DFT results

crystal & symmetry & theory & formation energy [eV/atom] \\
\hline
Mg2BeO3 & Cmc21 & r²SCAN & -2.87 \\